DFT results

At the r²SCAN level, tetragonal BeSiB2As4 in I-4 (temperature: 300) shows a LTC in the direction of easiest heat flow at 300 K from the phonon Boltzmann equation at the r2SCAN level of 164.37 W/m-K, an isotope-pure κph at T = 300 K, averaged over directions (BTE, r2SCAN) of 159.62 W/m-K, a fractional four-phonon contribution to the inverse lifetime of heat-carrying phonons at 300 K from Boltzmann transport theory at the r2SCAN level of 8.5 %, a phonon MFP at 50% of cumulative κL at 300 K from the Boltzmann transport equation with r2SCAN of 400.4 nm, an a-axis lattice thermal conductivity at 300 K (r2SCAN, phonon BTE) of 164.37 W/m-K and a κph(300 K) parallel to b from the Peierls–Boltzmann equation at the r²SCAN level of 164.37 W/m-K.